First-principles data

[r2SCAN meta-GGA] orthorhombic PbCl2, Ga(Pb) defect, 1 in every 8 substituted: a = 7.775 angstrom, b-axis lattice constant = 4.476 angstrom, c-axis lattice parameter = 9.173 angstrom, average nearest-neighbor distance at the 7-coordinate dopant site = 2.914 angstrom, ΔV_atom/V_atom = -0.370 %
[DFT-LDA] ordered In0.75Ga0.25As0.75Sb0.25 (P1), As(i)^{0} defect, 32-site supercell, all Δμ = 0 relative to the elemental phases (remark: doubtful: it includes the strain energy of another functional's geometry): defect formation energy = 1.58 eV
[HSE06 hybrid DFT] Na3CrCl6 (P-31c): calculated largest E_g near the Fermi energy = 4.421 eV, calculated gap between the highest occupied and lowest unoccupied levels = 4.421 eV, maximum atom-resolved spin moment = 2.889 μB
[HSE06+D3] ordered MoSSe0.5Te0.5 (C2/m), two-dimensional crystal, layer number N = 1 (remark: doubtful): conduction band minimum below the vacuum level = 3.40 eV
[HSE06 hybrid DFT] K2InTiCl6 (R-3): average volume per atom = 30.7 Å^3/atom
[mTASK] NbOBr2, two-dimensional crystal: VBM depth below vacuum = 5.89 eV
[GFN1-xTB (tight binding)] Ge7C (Pm), Ga substituting for Ge (site 3 of 7), 1 in 28: DOS within ~0.4 eV of E_F = 0.166 states/eV per atom
[PBEsol+SOC] Li4UO5(110) (I4/m), 18.9 Å thick layer: conduction band minimum below the vacuum level = 3.47 eV
[SevenNet-0 (machine-learned potential)] Ca4Bi3SbO14 (C2/m): formation energy = -1.83 eV atom⁻¹
[MS1] K4AgAuBr10 (P4mm): harmonic average of the effective mass of holes over crystal directions = 0.421 m_0, alloy formation enthalpy from the I4mm parent compounds K2AgBr5 and K2AuBr5 = -0.813 meV atom⁻¹
[HSE06 hybrid DFT] Hf4CrN4 (I4/m): DOS within ~0.4 eV of E_F = 0.269 states/eV per atom, spin polarization around the Fermi energy = -11.36 %, maximum atom-resolved spin moment = 2.554 μB
[HSE06 hybrid DFT] GaBPAs (R3m), B(As)^{0} defect, -1.2% biaxial epitaxial strain on (0001) (ordered-phase indexing), 28-atom simulation cell, elemental phases as reference (remark: doubtful: it includes the strain energy of another functional's geometry): defect formation energy = 3.40 eV
[HSE06 hybrid DFT] Cs3IrH6(110) (Fm-3m), 12.7 Å thick layer: conduction band minimum below the vacuum level = 1.20 eV
[HSEsol] TiNb2Ru3 (P-3m1), (11-20) surface, 8.8 Å film (remark: doubtful: it includes the strain energy of another functional's geometry): specific surface energy = 2.33 J/m^2
[MACE-MPA-0 (machine-learned potential)] Zr3MoRu2Si3 (Amm2) (remark: without LO-TO splitting): highest Γ-point phonon frequency = 374 cm-1
[rev-vdW-DF2] TiTa2Nb2C4 (Cm) (remark: doubtful: it includes the strain energy of another functional's geometry): alloy formation enthalpy from the I4/m parent compounds TiNb4C4 and TiTa4C4 = -0.888 meV atom⁻¹
[r²SCAN+D3(BJ)-ATM] SnHgS2(10-10) (P-3m1), 12.6 Å thick layer: conduction band minimum below the vacuum level = 5.15 eV
[HSE06 hybrid DFT] RhPt2Zn (Cmmm), v(Pt)^{0} defect, 32-site supercell, all Δμ = 0 relative to the elemental phases (remark: doubtful: it includes the strain energy of another functional's geometry): defect formation energy = 2.15 eV
[HISS+SOC] BaAsF(001) (Cmcm), 6.5 Å thick layer (remark: doubtful: this k-mesh is coarse for a metal): VBM depth below vacuum = 3.39 eV
[r2SCAN meta-GGA] MgPbSn2Te4 (P2/m), Sb(Sn) defect (site 1 of 2), 1 in every 8 substituted: a = 7.739 angstrom, b-axis lattice constant = 4.468 angstrom, c-axis lattice parameter = 7.767 angstrom, ΔV_atom/V_atom = -0.150 %
[BEEF-vdW] Y3Sc2InN6 (P2/m): calculated largest E_g near the Fermi energy = 0.566 eV, calculated gap between the highest occupied and lowest unoccupied levels = 0.566 eV
[GGA-PBEsol] Mg14MnBi (P-6m2), Mn(Mg)^{0} defect (next to 1 Bi, 10 Mg and 1 Mn), calculated in a cell of 32 atoms: DOS within ~0.4 eV of E_F = 0.508 states/eV per atom, spin polarization around the Fermi energy = -22.76 %, cell spin magnetic moment = 10.32 μB, maximum atom-resolved spin moment = 3.802 μB
[GW (G0W0@PBEsol)] ordered CdSe0.25Te0.75 (Pc): calculated largest E_g near the Fermi energy = 1.005 eV, calculated gap between the highest occupied and lowest unoccupied levels = 1.005 eV
[HSE06+D3(BJ)] W2VSnS8 (Imm2): calculated band gap = 0.00 eV